Computed values

formula & symmetry & theory & remark & formation energy referenced to the F-43m phases of ZnO and LaO [meV/atom] \\
\hline
tetragonal ZnLaO$_2$ & #123 & DFT (PBE) & doubtful: the cell and its end members may not have kept one structure & -211.6 \\